First-principles data

| Crystal | Space group | Case | Functional | Remark | Result |
|---|---|---|---|---|---|
| parallel heterobilayer of MgCl2 on PtS2 with AbC BcA stacking | - | stacking written from the bottom layer up, anion sites capitalized, lattice mismatch fully accommodated by strain | HSE06-D3(BJ) on r²SCAN+rVV10 geometries | not checked against measurements | electrostatic potential of the top vacuum region relative to the bottom one 98.6 mV |
| cristobalite-like GeSe2 | #122 | Mn_Ge defect, optimal growth conditions for doping, Mn at -1.79 eV and Ge at -0.51 eV on a chemical-potential scale where the pure elements are 0 | r²SCAN+rVV10 with HSE06 band edges | an unsure finite-size correction; not checked against measurements | defect formation energy ΔH_D,q (q = -4, E_F = E_V) 8.75 eV |
| MFM capacitor of tetragonal (P4mm) PbZr0.5Ti0.5O3 (001) with its TiC(001) top and bottom electrodes shorted | - | 17 cation planes thick, ending in PbO, ordered alloy, rock-salt TiC strained to fit the film, abrupt single-domain model | RPBE on r²SCAN+rVV10 geometries | the same calculation in HSE06 missed its lab check; the electrode is strained by up to 7.7%; a band edge is near the Fermi level in r2SCAN+rVV10, so carriers may spill into the film | E_C − E_F at the interface that the polarisation points away from 1.34 eV; n-type Schottky barrier with polarisation pointing towards the interface -0.03 eV; depth of the valence-band maximum below the electrode Fermi level (P away from the interface) 1.17 eV; hole SBH at the interface on the head side of the polarization vector 2.54 eV |
| H interstitial at Si3N4/polar Al0.25Ga0.75N interfaces | - | 2.0 Å into the amorphous Si3N4 from interface 2, the N face, (000-1), of Al0.25Ga0.75N against Si3N4, bonded to 1 N at charge +1, bonded to 1 N at charge -1, Fermi level at the VBM of Al0.25Ga0.75N, against H2 molecules | HISS | one site in one model; includes a wider rearrangement of the stack; the defect moves or rebonds away from this site; the H stays a proton, with its electrons on the stack's own atoms; not converged with the cell's size; not checked against measurements | formation energy (q = -1) 1.62 eV |
| hexagonal La2O3 | - | Ge_La-H_i, charge +1, spin 1/2, about Cs symmetry, nucleus: O with 1 H at 0.98 Å and 5 La at 2.58 to 2.85 Å, 3.28 Å from the atom with the most spin | PBEsol on HSE06 geometries | this charge is never the stable one | ¹⁷O isotropic hyperfine coupling constant -15.0 MHz; electron–nuclear dipolar coupling constant T for ¹⁷O (A∥ = A_iso + 2T) -3.24 MHz; ¹⁷O NQCC -6.42 MHz; net spin within the atom's Voronoi cell 0.018 electrons |
| hydroxylated monoclinic HfO2(-111) with 2.3 terminal OH and 2.3 bridging OH per nm², after 4.6 exchanges per nm² of OH for Cl | - | one impact of a neutral 25 eV Ar atom, normal incidence, impact parameter 0.71 Å to Cl (1.5 Å above the top) and 0.86 Å to Hf (0.8 Å below the top), slab at 0 K | r²SCAN molecular dynamics | an atom too slow to escape was removed all the same; one trajectory, not a mean | kinetic energy of all atoms neither sputtered nor reflected at the end of the run (247 fs) 5.42 eV; ΔE_pot at end of run (247 fs) 11.49 eV; time-integrated power lost through damping to the surrounding solid at the end of the 247 fs trajectory 2.39 eV |
| otherwise H-terminated diamond (111) surface | - | reaction NH3(g) → NH2* + H* (dissociative adsorption) at two neighbouring top atoms (bare C and bare C), periodic surface cell, 0.88 nm² | HSE06-D3(BJ)//r²SCAN+rVV10 | r2SCAN+rVV10 missed its lab check on barriers; a spin crossing wasn't calculated; a structure isn't fully relaxed; its electronic state is in doubt | ΔE‡ measured from the infinitely separated reactants 0.40 eV |
| Zn on Cu's site in amorphous Cu50Zr50 | - | mean over sites | RPBE on r²SCAN geometries | the same calculation in r2SCAN missed its lab check; a learned potential made the glass; some hops end in hardly any well; only 1 site gave a value; sites were chosen for an easy hop of the host's atom | activation energy of the vacancy hop relative to that of Cu itself (difference in barriers minus vacancy binding) -0.24 eV |
| cleavage of adsorbed SiH2I2 to adsorbed SiHI2 plus adsorbed H on Ru/Si-terminated CsCl-type RuSi(110) precovered to 2.1 tmm per nm² | - | 0.97 nm² cell, tmm: trimethylenemethane | harmonic transition-state theory on optB88-vdW//rev-vdW-DF2 | the same calculation in rev-vdW-DF2 missed its lab check on clean surfaces' barriers; the surface itself rearranges; the layer rearranges into a higher form than its reference, and a lower one may exist; the barrier may be too low, as DFT didn't follow the whole path | log10 of the backward rate constant in site⁻¹ s⁻¹ at 300 °C and unit coverages 3.0; common logarithm of the reaction probability per surface collision from the gas phase at 300 °C, layer blocking not included 0.0 |
| substrate-free Hf0.5Zr0.5O2 film with a thickness of 5 cation layers, cut parallel to the (111) plane of the polar Pca21 crystal | - | polarization along c, alternating Hf and Zr planes, 2 F⁻ adsorbed on the positive surface and as many O replaced by F on the negative surface per 45 Å² cell | one-shot HSE06 on r²SCAN+rVV10 orbitals and geometries | not checked against measurements | change in ionization potential relative to the bare film (from the bulk VBM, averaged over both surfaces) -0.75 eV |
| Me-amd adsorbed on Si-terminated NiSi2(111) precovered with 15.6 Si per nm² | - | 1.15 nm² cell, Me-amd: N,N'-dimethylacetamidinate | RPBE//rev-vdW-DF2 | the same calculation in rev-vdW-DF2 missed its lab check on clean surfaces; the surface itself rearranges; the layer rearranges into a lower form than its reference | reaction energy to form it from the gases CH4, NH3 and H2 4.59 eV |
| VSi2 | #180 | P_i defect, lowest-energy site, P coordinated by 4 Si and 4 V, relative to gas-phase P2 | r²SCAN | not checked against measurements | solution energy without ZPE correction 3.07 eV; solution energy E_sol including zero-point energy 3.13 eV |